First-principles data

At the DFT-PBEsol level, AuNiPdGe (P3m1) shows a formation energy from the elements of 0.02 eV atom⁻¹.
According to DFT-PBE, O₄SiSn (P2) has a formation energy from the elements of -1.99 eV atom⁻¹.
At the LAK level, NbO₄Y (P2/c) (started as P2/c) (remark: doubtful: it includes the strain energy of another functional's geometry) shows a formation energy from the elements of -3.46 eV atom⁻¹.
According to SevenNet-l3i5 (machine-learned potential), SnSi3O8 (P2/m) has a formation energy from the elements of -2.26 eV atom⁻¹.